We ran PET-OMat-S (machine-learned potential) on a (100)-oriented Co2NiW surface (space group I4/mmm, No. 139) (slab thickness = 7.2 Å) and found that its surface energy γ is 2.9 J/m^2. We ran DFT (PBEsol) on a (110)-oriented AlFe5Ti4 surface (space group P4/mmm, No. 123) (slab thickness = 6.2 Å) and found that its surface energy γ is 2.8 J/m^2. We ran SG4 on the (001) surface of IrPTe (space group P213) (15.1 Å film) (remark: doubtful: it includes the strain energy of another functional's geometry) and found that its surface energy γ is 1.4 J/m^2. We ran hybrid DFT (HSE06) on a (11-20)-oriented ordered In0.75Ga0.25Te surface (space group R-3m, No. 166) (slab thickness = 4.3 Å) (remark: doubtful: it includes the strain energy of another functional's geometry) and found that its surface energy γ is 0.1 J/m^2. When a (110)-oriented Heusler NiRh2Sn surface (slab thickness = 8.6 Å) is calculated with optPBE-vdW (remark: doubtful: it includes the strain energy of another functional's geometry), the surface energy γ is 1.5 J/m^2. We ran DFT (r2SCAN) on a (010) slab of aluminum niobate (AlNbO4) (space group P21212, No. 18) (slab thickness = 4.9 Å) and found that its surface energy γ is 1.2 J/m^2. When a (001)-oriented AlRu6Ti5 surface (space group Immm, No. 71) (slab thickness = 12.9 Å) is calculated with r2SCAN+SOC (remark: doubtful: it includes the strain energy of another functional's geometry), the surface energy γ is 2.9 J/m^2. We ran hybrid DFT (HSE06) on a (001)-oriented Ru6Ti5W surface (space group Immm, No. 71) (slab thickness = 6.5 Å) (remark: doubtful: it includes the strain energy of another functional's geometry) and found that its surface energy γ is 2.8 J/m^2. When a (101)-oriented MoW5 surface (space group P4/mmm, No. 123) (slab thickness = 12.0 Å) is calculated with MS0 (remark: doubtful: it includes the strain energy of another functional's geometry), the surface energy γ is 4.0 J/m^2. We ran r2SCAN+D3(BJ)-ATM on a (11-20)-oriented zinc metasilicate ilmenite surface (slab thickness = 4.8 Å) (remark: doubtful: it includes the strain energy of another functional's geometry) and found that its surface energy γ is 1.5 J/m^2. We ran LAK on a (11-20)-oriented CoCuH6K2 surface (space group P-3m1, No. 164) (slab thickness = 11.1 Å) (remark: doubtful: it includes the strain energy of another functional's geometry) and found that its surface energy γ is 0.4 J/m^2. We ran r2SCAN+D4 on a (11-20) slab of sodium hydrosulfide (NaHS) (space group R3m, No. 160) (slab thickness = 11.1 Å) and found that its surface energy γ is 0.3 J/m^2. We ran hybrid DFT (HSE06) on a (11-20)-oriented AsB4P3 surface (space group P3m1, No. 156) (slab thickness = 4.8 Å) and found that its surface energy γ is 1.7 J/m^2. We ran MACE-MPA-0 (machine-learned potential) on a (110)-oriented VW3 surface (space group Fm-3m, No. 225) (slab thickness = 8.8 Å) and found that its surface energy γ is 3.2 J/m^2. We ran DFT (r2SCAN) on a (010)-oriented Hf3PTe3 surface (space group P21/m, No. 11) (slab thickness = 3.8 Å) and found that its surface energy γ is 0.8 J/m^2. When a (001)-oriented MoNb2W8 surface (space group C2/m, No. 12) (slab thickness = 13.7 Å) is calculated with PET-MAD-S 1.6 (machine-learned potential), the surface energy γ is 3.6 J/m^2.